Calculated properties

| formula | space group | theory | remark | net moment [μB per atom] |
|---|---|---|---|---|
| Sr₂HfFeO₆ | P4/mmm | GGA-PBEsol | doubtful | 0.28 |